rev-vdW-DF2 gives PFO on the (100) surface of rhodium a closest O(ads)–Rh(surf) contact of 2.20 angstrom, a closest P(ads)–Rh(surf) contact of 2.22 angstrom, a d_O–P of the adsorbed species of 1.60 angstrom and a d_P–F of the adsorbed species of 1.59 angstrom.